Task: estimate the r2SCAN+rVV10 with HSE06 band edges result for rhombohedral CuInO2(11-20) contacted by hexagonal Nb4AlC3(0001) (remark: this method failed a lab check: a barrier's change between two metals on one substrate).
Answer: φBn 0.261 eV and φBp 1.43 eV

Q: What does HSE06 + spin-orbit coupling give for the junction between Si0.96875Ge0.03125 and Si0.90625Ge0.09375, coherently strained to (001)-oriented Si0.5Ge0.5?
A: The ΔEc (Si0.90625Ge0.09375 relative to Si0.96875Ge0.03125) is 0.0500 eV, the ΔEv (Si0.96875Ge0.03125 relative to Si0.90625Ge0.09375) is -0.0317 eV, the calculated band gap Eg of Si0.96875Ge0.03125 is 0.801 eV and the calculated band gap Eg of Si0.90625Ge0.09375 is 0.819 eV.